Q: What does hybrid DFT (HSE06) give for the (1 1 0) facet of CoCuAl$_{2}$ (Fm$\bar{3}$m, #225) (thickness t = 8.2 Å)?
A: The theoretical E$_{g}$ is 0.0 eV.

Q: What does DFT (r2SCAN) give for neutral interstitial O in In$_{2}$Ga$_{5}$PAs$_{6}$ (R3m, #160) (42 atoms per supercell, pure elements as reference)?
A: The defect formation enthalpy ΔH$_{f}$ is -1.1 eV.

Task: estimate the r2SCAN+SOC result for Ta substituting for Sn in L12 Ni3Sn (Pm-3m) (1 in 8).
Answer: substitutional energy -1.0 eV

Q: What does r2SCAN+rVV10 give for a 2D sheet of C₂MnO₆ (R3̄, #148) (4-layer stack)?
A: The mean nearest-neighbor separation is 1.349 Å, the vertical distance between the top and bottom atoms is 17.27 Å and the average layer-to-layer distance is 5.027 Å.

Q: What does hybrid DFT (HSE06) give for a neutral Zn-site vacancy (site 1 of 4) in ordered Sr$_{0.25}$Ca$_{0.75}$Zn$_{2}$ (P3m1, #156) (periodic cell with 36 atoms)?
A: The electronic DOS in a window of about ±0.4 eV centered on the Fermi energy is 0.408 states/eV per atom.

Task: estimate the DD-r2SCANH result for Ge on the Bi site in Bi$_{2}$S$_{3}$O$_{12}$ (C2/c, #15) (1 of 4 replaced) (remark: doubtful: differences from other cells or methods may come from unequal k-meshes, smearings or other settings).
Answer: largest atomic spin magnetic moment 0.240 μ_B

Task: estimate the PET-OMat-S (machine-learned potential) result for Ge$_{3}$Te$_{4}$ (R$\bar{3}$m, #166) (remark: doubtful: it includes the strain energy of another functional's geometry).
Answer: formation energy from the elements 0.0 eV atom⁻¹

Task: estimate the r2SCAN+rVV10 result for PtSn$_{2}$V$_{2}$Se$_{10}$ (Cm, #8).
Answer: atomic volume 23 Å³ per atom

Q: What does r2SCAN+rVV10 give for the (1 1 0) facet of full-Heusler TiFe$_{2}$Si (thickness t = 6.0 Å) (remark: doubtful)?
A: The E$_{vac}$ − E$_{F}$ is 4.5 eV.

Task: estimate the SevenNet-0 (machine-learned potential) result for CaPdMnGe$_{2}$ (I$\bar{4}$m2, #119).
Answer: lowest q = 0 optical phonon frequency ν$_{opt}$ (minus sign if imaginary) 50.32 cm-1

Task: estimate the DFT (r2SCAN) result for the (110) surface of Ti2WNi (P4/mmm) (6.6 Å film).
Answer: surface energy 2.5 J/m^2

Task: estimate the hybrid DFT (HSE06) result for Mo on the W site in orthorhombic W$_{2}$C (1 of 16 replaced).
Answer: electronic DOS in a window of about ±0.4 eV centered on the Fermi energy 0.384 states/eV per atom